First-principles data

crystal, space group, system, method, remark, result
cubic In2O3, -, carbon–carbon defect pair (C_{O}–C_{O}), HSE06 hybrid DFT, C_O–C_O(+6) may not be converged; a level of C_O–C_O may be missing, net spin magnetic moment ms at defect charge +6 0 μ_B
monoclinic ZrO2, P21/c, interstitial Ni, r2SCAN with HSE06 band edges, further charges may be stable, (+2/+3) defect level above the top of the valence band 0.79 eV; (+2/+3) defect level below the bottom of the conduction band 4.42 eV; (+1/+2) defect level above the top of the valence band 2.80 eV; (+1/+2) defect level below the bottom of the conduction band 2.41 eV; (0/+1) defect level above the top of the valence band 3.83 eV; (0/+1) defect level below the bottom of the conduction band 1.38 eV
wurtzite ZnTe, P6_3mc, "neutral zinc vacancy, μ_Zn at the Zn-rich limit", r2SCAN+rVV10, -, formation enthalpy 2.41 eV
Zn4InGaO7, P63/mmc, "(0001) surface, ending in half a plane of GaO over O, from the bulk band edges", r2SCAN meta-GGA, -, electron affinity 4.73 eV
KHTeOF4, P2_1, "(001) surface plane, outermost layer O, subsurface HF", r2SCAN meta-GGA, -, filled surface-state level above Ev 0.14 eV; mean in-plane tensile surface stress 0.0 N/m
C12H12HoNaO12, C2221, "(110) surface, ending in 2 H (out of H2O) over O (out of H2O) and H, from the bulk band edges", HSE06 hybrid DFT, 4f levels left out, ionization energy 6.98 eV
V2Te2O9, P21/c, "N on O's site, site 4e at 0.19 0.64 0.95, in the growth that favours it most", r2SCAN with HSE06 band edges, -, charge-state +3 formation energy (EF at the VB maximum) -0.55 eV; charge-state +2 formation energy (EF at the VB maximum) 0.54 eV; charge-state 0 formation energy (EF at the VB maximum) 4.29 eV; charge-state -1 formation energy (EF at the VB maximum) 5.61 eV
V2B3, Cmcm, "B and V on each other's sites, charge: 0", r2SCAN meta-GGA, "ends as another defect, in which an exchanged atom lies far from the site that it was given", site-exchange energy for two neighboring atoms 7.25 eV
ZnInAlO4, Cmcm, "(110) surface plane, outermost layer ZnAl, subsurface O", r2SCAN meta-GGA, -, displacement of surface zinc atoms away from the middle of the slab -0.24 Å; displacement of surface aluminum atoms away from the middle of the slab -0.38 Å
KClO3, Pnma, "(100) surface plane, outermost layer O, subsurface Cl, from the bulk band edges", HSE06 hybrid DFT, -, electron affinity 0.21 eV
Mg5Pd10Si16, F-43m, "(100) surface plane, outermost layer Pd, subsurface 4 Si", r2SCAN meta-GGA, -, E_surf 1.49 J/m2
oldhamite (CaS), -, "(110) surface plane, outermost layer half a plane of CaS, subsurface CaS", r2SCAN meta-GGA, -, E_surf 0.81 J/m2
Rb3GePSe7, P-1, "antimony at the selenium position, Wyckoff 2i, at 0.04 0.93 0.69 in direct coordinates", r2SCAN+rVV10 with HSE06 band edges, -, unpaired electron number in the q = +1 state 0.00; unpaired electron number in the q = 0 state 1; unpaired electron number in the q = -1 state 0.00
BaCrF5, P2_12_12_1, "(110) surface plane, outermost layer half a plane of F, subsurface half a plane of F and F", r2SCAN+U, -, displacement of surface fluorine atoms away from the middle of the slab -0.12 Å
AgBS2, R3c, S vacancy, HSE06 hybrid DFT, further charges may be stable, (0/+2) defect level above the top of the valence band 0.20 eV; (0/+2) defect level below the bottom of the conduction band 2.84 eV; (-1/0) defect level above the top of the valence band 2.57 eV; (-1/0) defect level below the bottom of the conduction band 0.47 eV
wurtzite GaN, P63mc, Li on Ga's site next to Sn on Ga's site, HSE06 hybrid DFT, shallow levels aren't counted, most positive stable charge state 1 e; lowest stable net charge -1 e